Q: What does r²SCAN+U give for TaV₂MoO₆ (R3)?
A: The average Bader volume of Ta is 9.2 Å^3, the average Bader volume of V is 9.4 Å^3, the average Bader volume of Mo is 12.3 Å^3 and the average Bader volume of O is 12.1 Å^3.

Task: estimate the r²SCAN+rVV10 result for Rb₃Sm₃US₈ (R3̄m).
Answer: average Bader volume of Rb 28.3 Å^3, average Bader volume of Sm 18.0 Å^3, average Bader volume of U 19.7 Å^3 and average Bader volume of S 34.1 Å^3